gaseous GeF4(NCMe), name: (acetonitrile)tetrafluorogermanium
functional: ωB97X-D3(BJ)
vibrational zero-point energy: 1.562 eV

gaseous BeI2, name: beryllium diiodide
functional: ωB97X-D3(BJ)
vibrational zero-point energy: 0.089 eV

gaseous InMe3(PH3), name: trimethyl(phosphine)indium
functional: ωB97X-D3(BJ)
vibrational zero-point energy: 3.606 eV

gaseous Sn(OH)2⁻, doublet, anion of: dihydroxotin
functional: ωB97X-D3(BJ)
vibrational zero-point energy: 0.662 eV
maximum harmonic wavenumber ν̃_max: 3872 cm⁻¹

gaseous BMe2(SMe)⁺, doublet, cation of: (methanethiolato)dimethylborane
functional: ωB97X-D3(BJ)
vibrational zero-point energy: 3.129 eV

gaseous ZnCl2(SMe2)⁻, doublet, anion of: dichloro(dimethyl sulfide)zinc
functional: ωB97X-D3(BJ)
vibrational zero-point energy: 2.167 eV

gaseous SiH2Cl⁺, singlet, cation of: chlorosilyl radical
functional: ωB97X-D3(BJ)
vibrational zero-point energy: 0.478 eV

gaseous ZrCl2(OH)⁺, singlet, cation of: dichloro(hydroxo)zirconium
functional: ωB97X-D3(BJ)
vibrational zero-point energy: 0.428 eV
lowest vibrational frequency in the harmonic approximation: 92 cm⁻¹
maximum harmonic wavenumber ν̃_max: 3861 cm⁻¹

gaseous SnOI2⁻, doublet, anion of: diiodooxotin
functional: ωB97X-D3(BJ)
vibrational zero-point energy: 0.080 eV

gaseous MnCl3⁺, sextet, rearranged, cation of: manganese trichloride
functional: ωB97X-D3(BJ)
vibrational zero-point energy: 0.088 eV

gaseous As(SiH3)⁺, doublet, rearranged, cation of: (silyl)arsenic
functional: ωB97X-D3(BJ)
vibrational zero-point energy: 0.617 eV
lowest vibrational frequency in the harmonic approximation: 412 cm⁻¹
maximum harmonic wavenumber ν̃_max: 2321 cm⁻¹

gaseous InH3(C2H4), name: (ethylene)trihydridoindium
functional: ωB97X-D3(BJ)
vibrational zero-point energy: 1.949 eV